[LC-ωPBE-D3(BJ)/SMD//B3LYP-D4 with no outer waters] aqueous conversion of [Sn(CH2N5)(CH3N5)(OH)] (distorted trigonal pyramidal, singlet, ligand bound by 2 ring N, protonated at ring N) to [Sn(CH2N5)2(H2O)2] (seesaw, singlet, ligand bound by 2 ring N), balanced by liquid water; ligand, in any protonation state: 5-aminotetrazolate (remark: not checked against measurements): ΔG° at 25 °C = 29.7 kJ mol⁻¹
[harmonic transition-state theory on optB88-vdW//rev-vdW-DF2] the reaction O2* → 2 O* on Ir(111) precovered with 2.5 Me-amd per nm², 1.61 nm² cell, Me-amd: N,N'-dimethylacetamidinate (remark: the same calculation in rev-vdW-DF2 missed its lab check on clean surfaces' barriers): base-10 logarithm of the per-site reverse rate constant in s⁻¹ at 300 °C and unit coverages = -5.3
[r2SCAN ΔSCF on r2SCAN+rVV10 geometries] AlN(0001) with 3/4 ML of F (1 ML = one per top-layer Al atom), surface Al atom (bonded to 3 N, and to C of the adsorbate; 1.8 Å below the adsorbate-free surface's top heavy atom) beside reacted InMe3 (split into C2H6In (on Al and F) and CH3 (on Al)), at a coverage of 1.00/nm² (remark: its lab check passed, but had no case like this; the slab has an unscreened polarization field; other products may be lower): Al 2p3/2 final-state shift vs. the substrate line = 0.02 eV
[HSE06 hybrid DFT] HfZrO4 in Pc, La on Zr's site next to W on Hf's site, polar orthorhombic phase, Hf and Zr in alternate (001) planes, charge -1, spin 1, about C1 symmetry, nucleus: Hf with 7 O at 2.05 to 2.24 Å, 3.5 Å from the atom with the most spin (remark: hardly checked against measurements for such a metal; the isotropic part lacks core polarization): Hf-177 isotropic HFCC = 5.66 MHz, ¹⁷⁷Hf dipolar HFC A_dip (A∥ = A_iso + 2A_dip) = 0.32 MHz
[r2SCAN on HSE06 geometries] hexagonal La₂O₃, Hf–O defect pair (Hf_La–Oᵢ), charge 0, spin 1/2, about Cs symmetry, nucleus: O with 1 Hf at 2.02 Å, 1 O at 2.13 Å and 2 La at 2.47 Å, part of the defect, 2.13 Å from the atom with the most spin (remark: this charge is never the stable one): e²qQ/h for ¹⁷O = -7.74 MHz, site spin magnetisation (Voronoi-cell integration) = 0.455 electrons
[harmonic transition-state theory on RPBE//rev-vdW-DF2] reaction MoCp(CO)2(NO)* + O* → Mo(CO)2(NO)* + cyclo[CH(O)CHCHCHCH]* on Mo(321) precovered with 10.8 O per nm², cell cross-section 1.67 nm^2 (remark: the surface itself rearranges; the layer rearranges into a higher form than its reference, and a lower one may exist; only an estimate, as no saddle converged; may be too fast, as any rise to the separated fragments isn't counted): log10 of the forward reaction rate per site in s⁻¹ at unit coverages and 200 °C = -40.9, log10 of the forward reaction rate per site in s⁻¹ at unit coverages and 300 °C = -31.3, log10 of the forward reaction rate per site in s⁻¹ at unit coverages and 400 °C = -24.6
[r2SCAN+rVV10//rev-vdW-DF2] Si₂H₆ adsorbed on Si-terminated NiSi₂(111) precovered with 9.5 Cl per nm², cell cross-section 1.15 nm^2 (remark: the same calculation in rev-vdW-DF2 missed its lab check on clean surfaces; the surface itself rearranges): adsorption energy (negative values indicate binding) = -0.25 eV, coverage-induced change in adsorption energy from the clean surface (positive if weaker) = 0.10 eV
[DD-r2SCAN] bixbyite In2O3 in Ia-3, Mg on In's site, on the In site with 6 O neighbours at a mean 2.19 Å, net spin 2 μB at charge +1 and 1 μB at charge 0 (remark: the same atoms are lower as another defect; the host also self-traps holes; such values missed their lab check): vertical photoionization energy for hole emission from charge state +1 = 2.27 eV